Computed values

Au3Mn (I4/mmm) by vdW-DF-C09 (remark: not the ground state; doubtful: it includes the strain energy of another functional's geometry) => heat of formation 0.03 eV/atom